| Crystal | System | Theory | Energy of mixing from In5GaSe6 and In5GaTe6 as such sheets [meV/atom] |
|---|---|---|---|
| In5GaTe2Se4 | two-dimensional (2D) nanosheet | DFT (PBEsol) | 10.46 |